| Formula | Space group | Case | Method | Net spin moment of the cell [μB] | Largest spin moment on one atom [μB] |
|---|---|---|---|---|---|
| LiNiSO4F | P-1 | neutral O interstitial, 32-atom cell | r²SCAN | 0.000 | 1.734 |